First-principles data

- the gas-phase dissociation Si(CF3)F → SiF + CF3: PBE0-D3(BJ)//ωB97X-D3(BJ) (remark: not checked against measurements) bond dissociation energy at 0 K 2.82 eV
- gas-phase ReCl5 fragmenting into ReCl4 and atomic chlorine: ωB97M-V//ωB97X-D3(BJ) (remark: not checked against measurements) bond dissociation energy at 0 K 2.54 eV
- the gas-phase dissociation NbBr2 → NbBr + Br: B2GP-PLYP-D3(BJ)//ωB97X-D3(BJ) (remark: not checked against measurements) bond dissociation energy at 0 K 4.46 eV
- the gas-phase dissociation GeF3Br → GeF2Br + F: ωB97M-V//ωB97X-D3(BJ) (remark: not checked against measurements) bond dissociation energy at 0 K 5.11 eV
- gas-phase dissociation ReO(OMe) → ReO + OCH3: ωB97M-V//ωB97X-D3(BJ) (remark: not checked against measurements; a ground state's spin is unsure; lacks the spin-orbit correction) bond dissociation energy at 0 K 4.63 eV
- dissociation of gaseous Co(SiCl3)(CO)2 into Co(CO)2 and SiCl3: ωB97M-V//ωB97X-D3(BJ) (remark: not checked against measurements; the double hybrid and the other functionals disagree; a ground state's spin is unsure) bond dissociation energy at 0 K 2.31 eV
- dissociation of gaseous Zr(SiH3)Cl3 into ZrCl3 and SiH3: r²SCAN-D4//ωB97X-D3(BJ) (remark: not checked against measurements) bond dissociation energy at 0 K 2.23 eV
- gas-phase dissociation mmp → Me2CO + CH2OMe, parent molecule: 1-methoxy-2-methyl-2-propoxyl radical: ωB97M-V//ωB97X-D3(BJ) (remark: not checked against measurements) bond dissociation energy at 0 K -0.03 eV
- the gas-phase dissociation CuCp(SMe2) → CuCp + Me2S: r²SCAN-D4//ωB97X-D3(BJ) (remark: not checked against measurements) bond dissociation energy at 0 K 1.97 eV
- the gas-phase dissociation Sn(OMe)2 → Sn(OMe) + OCH3: CCSD(T)//ωB97X-D3(BJ) (remark: not checked against measurements) bond dissociation energy at 0 K 3.61 eV
- dissociation of gaseous SiCl2(CO) into SiCl2 and CO: ωB97M-V//ωB97X-D3(BJ) (remark: not checked against measurements) bond dissociation energy at 0 K 0.06 eV
- dissociation of gaseous SO(OH)2 into SO(OH) and OH, parent molecule: sulfurous acid: r²SCAN-D4//ωB97X-D3(BJ) (remark: not checked against measurements) bond dissociation energy at 0 K 2.99 eV
- the gas-phase dissociation LaCl2(SMe) → LaCl2 + SMe: CCSD(T)//ωB97X-D3(BJ) (remark: not checked against measurements) bond dissociation energy at 0 K 3.74 eV
- dissociation of gaseous (CF3)2CHOH into CF3CHCF3 and OH, parent molecule: hexafluoroisopropanol: ωB97M-V//ωB97X-D3(BJ) (remark: not checked against measurements) bond dissociation energy at 0 K 4.07 eV
- gas-phase dissociation InMe2(dmp) → InMe2 + dmp, dmp: 3-dimethylaminopropyl: B2GP-PLYP-D3(BJ)//ωB97X-D3(BJ) (remark: not checked against measurements) bond dissociation energy at 0 K 3.28 eV
- dissociation of gaseous Rh(SiH3)(CO)4 into Rh(SiH3)(CO)3 and CO: r²SCAN-D4//ωB97X-D3(BJ) (remark: not checked against measurements) bond dissociation energy at 0 K 1.03 eV